{"compound": "AlCuNiCo", "space_group": "#99", "method": "GGA-PBEsol", "magnetic moment per atom [Bohr magnetons per atom]": 0.43}
{"compound": "U2Mn3Si", "space_group": "P63/mmc", "method": "r²SCAN", "remark": "doubtful", "magnetic moment per atom [Bohr magnetons per atom]": 0.38}
{"compound": "Zn2Cr4CAs", "space_group": "#164", "method": "HSE", "remark": "doubtful: the cell isn't fully relaxed", "magnetic moment per atom [Bohr magnetons per atom]": 1.79}
{"compound": "MoNiF6", "space_group": "#148", "system": "under uniaxial strain of -1.2% in the [0001] direction", "method": "GGA-PBEsol", "magnetic moment per atom [Bohr magnetons per atom]": 0.00}
{"compound": "Al4PtNiCo10", "space_group": "#44", "system": "under uniaxial strain of -1.5% in the [100] direction", "method": "r²SCAN", "remark": "doubtful: the cells may be in different spin or electronic states, so their differences needn't come from the stated change", "magnetic moment per atom [Bohr magnetons per atom]": 0.92}
{"compound": "Pd3Ir3Fe", "space_group": "#8", "method": "r²SCAN", "remark": "not the ground state", "magnetic moment per atom [Bohr magnetons per atom]": 0.61}
{"compound": "MoBr3", "space_group": "Pm-3m", "method": "HSE", "remark": "not the ground state; doubtful: the result may owe much to the strain of another method's geometry", "magnetic moment per atom [Bohr magnetons per atom]": 0.75}
{"compound": "Cd3CrTe4", "space_group": "#215", "system": "constrained to the CrCu3Te4 lattice", "method": "HSE", "magnetic moment per atom [Bohr magnetons per atom]": 0.50}